First-principles data

| crystal | case | method | remark | infrared intensity I_⊥ (per cell, field perpendicular to the surface plane) [km/mol] |
|---|---|---|---|---|
| α-cristobalite SiO2(101) with 4.9 single silanols per nm² | band of the O-H stretch of hydrogen-bonded OH bonded to Si (one mode per cell) at the reacting site after the step O-H* + Ir(EtCp)(cod) → O-Ir(cod)* + EtCpH (cod = 1,5-cyclooctadiene), 1.6 nm² cell | rev-vdW-DF2 | not checked against measurements; the product may have lower forms | 30 |